1. baddeleyite-type HfO$_{2}$, substitutional vanadium impurity at the Hf site, spin-polarized, total moment 1 μB at charge state 0 and 2 μB at charge state -1: DD-r2SCAN transition level above valence band (0/-1) 2.65 eV, transition level below conduction band (0/-1) 3.93 eV
2. an isolated pair of neutral B and Sb atoms, lowest electronic state found, the interaction energy over the bare nuclei's repulsion: scalar-relativistic r2SCAN (remark: not checked against measurements) screening function (1.5 Å apart) 0.00119, screening function (1.6 Å apart) 0.000271, screening function (1.8 Å apart) -0.000869, screening function (2 Å apart) -0.00142
3. TiO$_{2}$(001) (anatase, hydroxylated, terminal OH at 4.7 nm⁻²), Cl atom (in Cl3Ti; bonded to Ti; one of 2 alike) of the adsorbed product of the step O-H* + TiCl4 → O-TiCl3* + HCl, surface coverage 0.78 nm⁻²: HSE06 ΔSCF on r2SCAN+rVV10 geometries (remark: not checked against measurements; the real surface's full reconstruction is left out; the product may have lower forms) core-level Cl 2p3/2 binding-energy shift (relative to Cl bonded to Ti in gaseous TiCl4) -2.02 eV
4. gaseous GeEt3Cl, name: chlorotriethylgermane: ωB97X-D3(BJ) Hirshfeld charge on the Ge atom 0.41 e, Hirshfeld charge on each ethyl ligand -0.06 e, Hirshfeld charge on the Cl atom -0.22 e